DFT results

formula; symmetry; functional; magnetic moment per atom [Bohr magnetons per atom]
KLiMoO4; P213; r²SCAN; 0.00
RbIF4; I4/mcm; r2SCAN+rVV10; 0.00
Ta3Mn8Al5 intermetallic; P4/mmm; r²SCAN; 1.31
tungsten molybdenum boride (WMoB4); P-6m2; r²SCAN; 0.00
cesium manganese chloride (Cs3MnCl5); I4/mcm; GGA-PBE; 0.00
K2BaMgBi2; Pmc21; r2SCAN+rVV10; 0.00
Gd2CSe; R-3m; r²SCAN; 0.00
BeMgPH; P3m1; r2SCAN+rVV10; 0.00